## RhLaGe3 (I4mm, #107), (100) surface plane, 4.5 Å thin film
optB88-vdW results
work function φ: 4.19 eV

## RuSc3C4 (Immm, #71), (100) surface plane, 6.6 Å thin film
r2SCAN results
work function φ: 3.52 eV

## CuSnO2 (P4mm, #99), 2D form, 3-layer slab
PBE+D3(BJ) results
remark: doubtful
work function φ: 5.17 eV

## CoAgAl (I4mm), (100) surface, 7.3 Å film
PBEsol results
work function φ: 4.14 eV

## ordered Ta0.5Nb0.5N (Pmm2, #25), (010) surface plane, 4.4 Å thin film
r2SCAN results
work function φ: 4.07 eV

## nickel arsenide, (11-20)-cut slab, thickness ~7 Å, Fe replacing the outermost Ni atoms
PBE results
work function φ: 4.86 eV

## MoPt2-type Ni2V, (010) surface plane, 8.8 Å thin film
PBEsol results
work function φ: 4.61 eV

## Ga2AlLi3O6 (C2/m, #12), (100) surface plane, 4.2 Å thin film
PBE+D3(BJ) results
work function φ: 4.92 eV

## T′-La2CuO4 (I4/mmm), (100) surface, 4.0 Å film
r2SCAN results
work function φ: 4.41 eV

## Ta3B2, (100)-cut slab, ≈9-Å-thick layer
PBEsol results
work function φ: 4.26 eV

## Pb3C2Ge (P3m1, #156), (11-20) surface plane, 3.9 Å thin film
PBEsol results
remark: doubtful
work function φ: 4.04 eV

## VTa (P2_1/m, #11), (100) surface plane, 11.0 Å thin film
PBE results
work function φ: 3.74 eV

## rocksalt indium(III) nitride, (001) surface plane, 11.8 Å thin film
PBE results
remark: doubtful
work function φ: 4.29 eV

## Pt2Mo (Immm, #71), (010) surface plane, 9.8 Å thin film
PBE results
work function φ: 4.88 eV

## austenite (iron), (001) surface plane, 3.5 Å thin film
PBE results
remark: not the ground state
work function φ: 4.67 eV
measured: Fe (γ, Fm-3m): work function = 4.31 eV (thermionic)

## WNbS4 (Pmma, #51), 2D form, 2-layer slab
r²SCAN+D3(BJ) results
work function φ: 6.08 eV